Calculated properties

[HSE06 ΔSCF on r²SCAN+rVV10 geometries] (0001) surface of β-Si₃N₄ with OH and NH coverages of 6.0 and 6.0 nm⁻², N atom (in C8H25HfN4; bonded to H, 2 C and Hf; donating an H bond to O) of reacted Hf(NMe2)4 (turned into C8H25HfN4 (with H from the slab, on O)), surface coverage 0.67 nm⁻² (remark: its lab check passed, but had no case like this; the surface is metastable, as it has a lower form; other products may be lower): core-level N 1s binding energy (from the vacuum level of the adsorbate-free surface, calibrated to one measured line) = 405.86 eV, core-level N 1s binding-energy shift (relative to the substrate's own line) = 2.96 eV
[r²SCAN+rVV10] Fe(CO)₅ adsorbate on the (101) surface of α-cristobalite SiO₂ with a single silanol coverage of 4.9 per nm², non-dissociative adsorption, θ = 0.61 nm⁻²: net Bader charge on the adsorbate = -0.01 e, vacuum level shift on adsorption = -0.02 eV
[RPBE//rev-vdW-DF2] cobalt–ligand bond scission Co(CH₃CH(CH₂)NC(CH₃)NCH(CH₃)CH₃)* → Co* + CH₃CH(CH₂)NC(CH₃)NCH(CH₃)CH₃* on Al/Co-terminated CoAl(110) (remark: the program warned about an electronic state; the barrier may be far too high, as the path may not begin at the reactant's lowest pose; DFT didn't follow the whole path): activation barrier from the adsorbed reactant = 1.17 eV
[r²SCAN+rVV10] pristine Mo(110), reaction MoO2(acac)2 → C10H13MoO6* + H* (by C-H scission; MoO2(acac)2 = bis(acetylacetonato)dioxomolybdenum) at a full inhibitor layer of bis(dimethylamino)dimethylsilane (bound by SiMe2(NMe2)2 → SiC6H17N2* + ½ H2; 2.0 per nm²), A = 1.54 nm² per cell (remark: not checked against measurements; the adsorbed precursor is ionized, so this holds only at about one per cell; the inhibitors move aside, over an unknown barrier): activation barrier (from the adsorbed state) = 1.04 eV
[RPBE//r²SCAN+rVV10] F-terminated Si₀.₅Ge₀.₅(100)-(2×1) surface with one F per dimer atom, etch step (*Si)GeF3 + HF(g) → *SiH + GeF4(g) (HF breaking the last Ge-Si back bond; once the site has reacted with 2 F2), one Ge at the site coordinated before the step to F at 1.70, 1.74 and 1.75 Å and Si at 2.38 Å, 1.22 nm² simulation cell (remark: not checked against measurements; one random arrangement of the alloy): adsorption energy before reaction (negative if bound) = 0.11 eV, reaction energy (from the separated reactants to the separated products) = -0.80 eV, reaction energy (from the separated reactants to the adsorbed products, before desorption) = -0.51 eV, desorption energy of the gaseous product = -0.30 eV
[r2SCAN meta-GGA] W at the Σ5 symmetric tilt grain boundary on the (310) plane with [001] tilt axis in fcc Rh, 0.91 nm² per solute atom (remark: not checked against measurements): free-surface segregation energy from a substitutional site in bulk Rh (negative if bound) (solute at its most stable site on either fracture surface) = -0.37 eV
[LAK on r²SCAN geometries] amorphous In-Zn mixed oxide with a molar In-to-Zn ratio of 2:1, In atom (neighbours O at 2.07, 2.09, 2.18 and 2.26 Å; H at 2.33 Å; nearest metal Zn at 2.84 Å; 1.97 Å from the defect) at an O vacancy holding one H (charge 0; as H on metal; the missing O was bonded to 2 In and 1 Zn; nearest metals In at 2.0 Å, In at 2.0 Å, Zn at 3.0 Å, Zn at 3.3 Å and In at 3.7 Å) (remark: a learned potential made the glass; it may ionize in a larger cell; this form is never the stable one in HSE06): net s spin on the atom (in its PAW sphere) = 0.010 electrons, net p spin on the atom (in its PAW sphere) = 0.010 electrons, net d spin on the atom (in its PAW sphere) = 0.005 electrons
[HSE06 ΔSCF on r²SCAN+rVV10 geometries] hydroxylated monoclinic HfO₂(1̄11) surface (2.3 terminal OH/nm², 2.3 bridging OH/nm²), O atom (in C9H17HfN2O3; bonded to 2 O) of the adsorbed product of the step O-Hf(C5H5)(NMe2)2* + O3 → O-Hf(NMe2)2(C5H5O3)* (earlier: HfCp(NMe2)3 binds at O-H and loses NMe2 as HNMe2), surface coverage 0.76 nm⁻² (remark: its lab check passed, but had no case like this; the product may have lower forms; less sure, as electrons probably drifted into a level that the hole pulls down): core-level O 1s binding energy (from the vacuum level of the adsorbate-free surface, calibrated to one measured line) = 539.74 eV, core-level O 1s binding-energy shift (relative to the substrate's own line) = 4.55 eV
[optB88-vdW//rev-vdW-DF2] rhodium–ligand bond scission Rh(CH₃C(O)CC(CH₃)O)* → Rh* + CH₃C(O)CC(CH₃)O* on Al/Rh-terminated RhAl(110) (remark: the same calculation in rev-vdW-DF2 missed its lab check): activation barrier from the adsorbed reactant = 0.09 eV
[ωB97M(2)//PBE0-D3(BJ)] gas-phase reaction SiH(NMe2)3 + H2O → SiH(NMe2)2(OH) + HNMe2 (remark: not checked against measurements): reaction enthalpy at 298 K = -40.4 kJ/mol
[r²SCAN + Boltzmann transport with a constant mean free path] delta′-Ti₂N (I4₁/amd), r2SCAN-relaxed structure (remark: not checked against measurements): transverse orbital magnetoresistance Δρ/ρ (averaged over three axes, with field times mean free path at 100 T nm) = 1.8 %, transverse orbital magnetoresistance Δρ/ρ (averaged over three axes, with field times mean free path at 1000 T nm) = 43 %, longitudinal orbital magnetoresistance Δρ/ρ (averaged over three axes, with field times mean free path at 100 T nm) = 0.74 %, longitudinal orbital magnetoresistance Δρ/ρ (averaged over three axes, with field times mean free path at 1000 T nm) = 14 %
[rev-vdW-DF2] the reaction Ru(dmpd)* → Ru(CH3C(CH)CHC(CH2)CH3)* + H* on Ru(10-15), dmpd: 2,4-dimethylpentadienyl: C-H distance in the transition state (breaking bond) = 1.55 Å, magnitude of the transition state's imaginary frequency (rigid slab) = 860 cm-1, net Bader charge on the adsorbate in the transition state = -0.48 e, zero-point correction to the forward barrier = -0.16 eV
[LAK on r²SCAN geometries] a-InGaZnO₄ at a low density of 4.75 g/cm³, Zn atom (bonded to 4 O; 3.30 Å from the defect) at interstitial H (charge -1; as H on metal; nearest metals In at 1.9 Å, In at 1.9 Å, Ga at 3.2 Å, Ga at 3.2 Å and Zn at 3.3 Å) (remark: such values missed their lab check; a learned potential made the glass; usually not the lowest form at this charge; includes a lasting rearrangement of the glass): quadrupole coupling C_Q of ⁶⁷Zn = 19.4 MHz
[PBEsol ΔSCF on r²SCAN+rVV10 geometries] clean m-ZrO₂(1̄11), surface Zr atom (bonded to 6 O, and to Cl of the adsorbate; 1.3 Å below the adsorbate-free surface's top heavy atom; one of 4 alike) beside reacted SiCl4 (split into Cl3Si (on O and Zr) and Cl (on Zr)), surface coverage 0.75 nm⁻² (remark: its lab check passed, but had no case like this; its calibration, in a metal, may not carry over; other products may be lower; less sure for a transition metal in a compound): core-level Zr 3d5/2 binding energy (from the vacuum level of the adsorbate-free surface, calibrated to one measured line) = 186.48 eV
[r²SCAN+rVV10] Ag adatom on Pd(100) (remark: this method missed its lab check on barriers; the slab's magnetism may be an artefact): hopping diffusion barrier in the easiest direction = 0.532 eV
[transition-state theory on HSE06-D3(BJ)//r²SCAN+rVV10] clean InN (101̄0) facet, reaction SiH4(g) → SiH3* + H* (dissociative adsorption; SiH3 goes to the N atom and H to the In atom) at two bonded surface atoms (bare In and bare N), A = 1.61 nm² per surface cell (remark: r2SCAN+rVV10 missed its lab check on barriers): log10 of the rate constant of crossing the barrier in s⁻¹ (from the adsorbed state, 400 °C) = 11.1, log10 of the rate constant of crossing the barrier in s⁻¹ (from the adsorbed state, 550 °C) = 11.3, log10 of the rate constant of crossing the barrier in s⁻¹ (from the adsorbed state, 700 °C) = 11.4